Calculated properties

When Ar migration by the interstitial mechanism in IrO2 (P42/mnm) is calculated with DFT-r2SCAN (remark: not checked against measurements; the small cell strains the saddle, raising its energy), the Em along [001] (no ZPE) is 0.23 eV and the migration energy Em along [001] including zero-point energy is 0.22 eV. We ran LAK on r²SCAN geometries on an In atom (neighbours O at 2.11, 2.12, 2.13 and 2.25 Å; H at 1.82 Å; nearest metal Zn at 3.19 Å; 1.82 Å from the defect) at an O vacancy holding one H (charge +1; as H on metal; the missing O was bonded to 4 In; nearest metals In at 1.9 Å, In at 2.4 Å, In at 2.4 Å, In at 2.8 Å and Zn at 3.5 Å) in a-In-Zn-O (cation ratio In:Zn = 2:1) (remark: such values missed their lab check, which had only other elements; a learned potential made the glass) and found that its ¹¹⁵In quadrupolar coupling constant C_Q is -117 MHz and its η (EFG) is 0.73. We ran DFT-r2SCAN on an In atom (bonded to 7 O; 2.66 Å from the defect) at interstitial H (charge +1; as a hydroxyl; nearest metals Ga at 2.4 Å, Ga at 2.5 Å, In at 2.6 Å, In at 2.6 Å and In at 2.7 Å) in a-In-Ga-O (cation ratio In:Ga = 1:1) (remark: such values missed their lab check, which had only other elements; a learned potential made the glass; the sign means little, as η is near 1) and found that its ¹¹⁵In quadrupolar coupling constant C_Q is -96 MHz and its η (EFG) is 0.95. When tungsten replacing hafnium complexed with silicon replacing hafnium in baddeleyite-type HfO₂ (charge -1, spin 1/2, about C1 symmetry, nucleus: O with 1 Si at 1.70 Å and 2 Hf at 2.13 Å, 5.72 Å from the atom with the most spin) is calculated with DFT-HSE06 (remark: may be spin-contaminated), the p-projected spin magnetization within the atom's PAW sphere is -0.034 electrons. When one impact of a neutral 75 eV Ar atom on bare (0001) face of Ru (normally incident, aimed 0.77 Å from a top-layer Ru atom and 1.30 Å from one 2.0 Å deep, substrate temperature 0 K, depths relative to the highest substrate atom, negative above it) is calculated with r²SCAN molecular dynamics (remark: one trajectory, not a mean), the nearest-neighbor distance of the projectile at t = 19.6 fs is 1.35 Å, the nearest-neighbor distance of the projectile at t = 25 fs is 1.60 Å, the nearest-neighbor distance of the projectile at t = 42.8 fs is 2.06 Å, the nearest-neighbor distance of the projectile at t = 59.3 fs is 2.29 Å, the nearest-neighbor distance of the projectile at t = 74.7 fs is 3.27 Å and the nearest-neighbor distance of the projectile at t = 89.9 fs is 4.38 Å. When the reaction Rh(EtCp)(chd)* → Rh(cyclo[CH2CHCHCHCHCH])(EtCp)* + H* on Rh(111) precovered with 7.6 O per nm² (1.57 nm² cell, chd: 1,3-cyclohexadiene) is calculated with rev-vdW-DF2 (remark: this method missed its lab check on clean surfaces' barriers; the layer has a lower arrangement that the search missed; counts from the reactant's rearranged layer; the top may be too high, as its layer is in a higher form than the reactant's; the search may have missed a lower arrangement of the layer; any barrier to entering the layer is left out), the transition-state level on the energy profile, with the gas-phase reactant as zero is -0.95 eV. When one impact of a neutral 35 eV Ar atom on reconstructed F-terminated a-Al₂O₃ surface (perpendicular incidence, impact site 0.1 Å from the centre of the largest hollow among the top atoms, path missing Al (1.4 Å below the top) by 0.39 Å and O (0.9 Å below the top) by 1.55 Å, slab temperature 0 K, depth origin at the host's highest atom, increasing downward) is calculated with r²SCAN molecular dynamics (remark: one trajectory, not a mean; a learned potential made the glass), the kinetic energy of the projectile at t = 64.6 fs is 1.89 eV, the kinetic energy of the projectile at t = 107 fs is 2.06 eV, the kinetic energy of the projectile at t = 147.3 fs is 2.12 eV, the kinetic energy of the projectile at t = 168.3 fs is 2.12 eV and the kinetic energy of the projectile at t = 207.4 fs is 2.16 eV. When Cd on Zr's site in monoclinic ZrO2 (P21/c) (net spin 1 μB at charge -1 and 0 μB at charge -2) is calculated with r²SCAN + one-dimensional multiphonon theory with HSE06 coupling (remark: one charge is never the lowest (negative U); the host also self-traps holes; from an extrapolated curve; near or past the s-wave limit, so it only shows fast capture; such values missed their lab check badly, and real capture can be far faster), the hole capture cross section by direct multiphonon emission at room temperature for the defect in charge state -2 is 4.1e-14 cm². When wurtzite GaN with Li on 4.17% of the cation sites and P on 4.17% of the cation sites (stress-free, one quasi-random Ga44Li2P2N48 cell, uniform polarization reversal through the layered hexagonal structure) is calculated with DFT-r2SCAN (remark: not checked against measurements), the transition-state energy for polarization switching, relative to the initial polar state is 461.6 meV per formula unit, the relative energy of the reversed state (initial state = 0, dopants not redistributed) is 2.4 meV per formula unit and the spontaneous polarization Ps (half the switched charge along c) is 134.8 μC cm⁻². We ran RPBE on r²SCAN geometries on Rh migration by the vacancy mechanism in ZrC (Fm-3m) (on Zr's site, paired with a vacancy of Zr) (remark: the same calculation in r2SCAN missed its lab check; a lower path may be missing) and found that its Q at fixed vacancy concentration is 3.17 eV. When a neutral In atom on Si's site in biaxially strained (−3.0%) clean Si(001)-(2×1) (in-plane supercell area 2.22 nm²) is calculated with rev-vdW-DF2//r²SCAN+rVV10 (remark: r2SCAN+rVV10 missed its lab check; may include the trapping of the dopant's carrier), the segregation energy from the ninth to the top atomic layer, negative if favourable is -1.26 eV, the layer-9-to-layer-2 segregation energy, negative values favour segregation is -0.78 eV, the segregation energy from the ninth to the third atomic layer (between the dimer rows), negative if favourable is -0.55 eV, the E_seg(9→3), site below a dimer row, negative = favourable is -0.77 eV, the E_seg(9→4), inter-row site, negative = favourable is -0.36 eV and the energy change on moving the atom from the ninth to the sixth layer is -0.08 eV. When the clean Nb(110) surface after uptake of 4.3 I atoms/nm² (0.92 nm² slab cell) is calculated with r²SCAN+rVV10 (remark: this method missed its lab check on level shifts), the Φ is 3.81 eV and the work-function difference, modified minus unmodified surface is -0.89 eV. We ran DFT-PBEsol on N on Ge's site next to Sn on Ge's site in diamond-cubic Ge (Fd-3m) (at the measured lattice, charge -1, Cs symmetry, local vibrational mode: the highest of 2) (remark: the structure may be metastable in r2SCAN) and found that its harmonic frequency calculated in the 64-atom host supercell with one k-point is 607 cm⁻¹. When the metathesis reaction BCl₂CH₂CH₃ + Zn(C₂H₅)₂ → BCl(CH₂CH₃)₂ + Zn(C₂H₅)Cl in the gas phase is calculated with transition-state theory with Eckart tunneling on ωB97M-V//ωB97X-D3(BJ) (remark: not checked against measurements), the decadic logarithm of the fraction of reactive collisions in the infinite-pressure limit at 100 °C is -7.9, the decadic logarithm of the fraction of reactive collisions in the infinite-pressure limit at 200 °C is -7.7, the decadic logarithm of the fraction of reactive collisions in the infinite-pressure limit at 300 °C is -7.5 and the decadic logarithm of the fraction of reactive collisions in the infinite-pressure limit at 400 °C is -7.3. When an P atom occupying an Ru site in amorphous Ru₅₀Ta₅₀ (unweighted average over sites) is calculated with RPBE on r²SCAN geometries (remark: not checked against measurements; a learned potential made the glass; only 2 sites gave a value; sites were chosen for an easy hop of the host's atom), the dopant–vacancy pair binding energy, adjacent Ru vacancy, positive if attractive is 0.10 eV and the migration energy for exchange with a neighbouring Ru vacancy is 0.56 eV. When O₂* → 2 O* over hfac-covered Ir(211) at an hfac density of 1.6 nm⁻² (1.82 nm² cell, hfac: hexafluoroacetylacetonate) is calculated with optB88-vdW//rev-vdW-DF2 (remark: the same calculation in rev-vdW-DF2 missed its lab check on clean surfaces' barriers; any barrier to entering the layer is left out), the transition-state level on the energy profile, with the gas-phase reactant as zero is -2.73 eV.